Calculated properties

DFT (LDA) predicts that Ni$_{3}$SiSe (space group P2$_{1}$/m) (compare: mixture) has a volume in the local-density approximation of 12.73 Å3/atom, a LDA formation energy of -0.479 eV per atom and a largest atomic magnetic moment in the local density approximation of 0.00 μ_B.
DFT (LDA) predicts that half-Heusler YNiBi (space group F$\bar{4}$3m) (compare: mixture) has a volume in the local-density approximation of 21.10 Å3/atom and a LDA formation energy of -0.777 eV per atom.
DFT (LDA) predicts that ZnSc$_{2}$Se$_{4}$ (space group Fd$\bar{3}$m) (compare: mixture) has a volume in the local-density approximation of 22.37 Å3/atom and a LDA formation energy of -1.419 eV per atom.
DFT (LDA) gives CsTcH8 (space group Cc) (compare: mixture) a volume in the local-density approximation of 10.07 Å3/atom and a LDA formation energy of -0.275 eV per atom.